| compound | symmetry | case | functional | remark | calculated bandgap [eV] |
|---|---|---|---|---|---|
| pyrite-type GeN2 | No. 205 | +1% biaxial strain in the (001) plane, other dimensions held | HSEsol | - | 3.53 |
| NbRb3O4 | No. 121 | +4.5% biaxial strain in the (100) plane | HSE06 | - | 4.55 |
| Ru3Co | Imm2 | - | HSE06 | - | 0.00 |
| Ti2GeN | R-3m | - | r²SCAN | - | 0.00 |
| Ca2TaO3 | Immm | - | mBEEF | - | 0.00 |
| C7H16F3NO3S | No. 2 | at 2 GPa | HSE06+D3 | - | 8.27 |
| Au2HgGeS4 | Pmn21 | - | TASK | - | 1.53 |
| Cu3Mn | No. 221 | - | WC | not the ground state | 0.00 |
| CdAg2SiS2Se2 | No. 5 | +0.8% biaxial strain in the (001) plane | HSE06 | - | 1.75 |
| ordered Pt3In0.5Al0.5 | No. 123 | - | HSE12s | - | 0.00 |
| Co4Ag | No. 87 | -3% biaxial strain in the (001) plane | PBEsol+DMFT | - | 0.00 |
| C6H3F5O3Se | P-1 | - | r²SCAN+D3(BJ) | - | 3.83 |